Computed values

According to r2SCAN, the lanthanum copper silicide LaCu₄Si₂ (#65) (remark: metallic, and in good metals electrons carry most of the heat) has a bulk/shear modulus ratio of 1.79, a longitudinal acoustic velocity of 5.48 km s⁻¹, a sound velocity v_T (shear mode) of 3.10 km s⁻¹, a v_m of 3.45 km s⁻¹, a Θ_D of 412 K and a minimum lattice thermal conductivity of 1.0 W m⁻¹ K⁻¹.

According to r2SCAN, Cr3Rh4Ir (I4/mmm) (remark: metallic, and in good metals electrons carry most of the heat) has a bulk/shear modulus ratio of 1.52, a longitudinal acoustic velocity of 5.91 km s⁻¹, a sound velocity v_T (shear mode) of 3.50 km s⁻¹, a v_m of 3.88 km s⁻¹, a Θ_D of 483 K and a minimum lattice thermal conductivity of 1.3 W m⁻¹ K⁻¹.

According to r2SCAN+U, the manganese indium chromium oxide MnIn₂CrO₆ (#1) has a bulk/shear modulus ratio of 2.31, a longitudinal acoustic velocity of 6.65 km s⁻¹, a sound velocity v_T (shear mode) of 3.48 km s⁻¹, a v_m of 3.89 km s⁻¹, a Θ_D of 518 K and a minimum lattice thermal conductivity of 1.5 W m⁻¹ K⁻¹.

According to r2SCAN+rVV10, nickel selenide (#166) (remark: metallic, and in good metals electrons carry most of the heat) has a bulk/shear modulus ratio of 2.11, a longitudinal acoustic velocity of 3.42 km s⁻¹, a sound velocity v_T (shear mode) of 1.84 km s⁻¹, a v_m of 2.05 km s⁻¹, a Θ_D of 235 K and a minimum lattice thermal conductivity of 0.58 W m⁻¹ K⁻¹.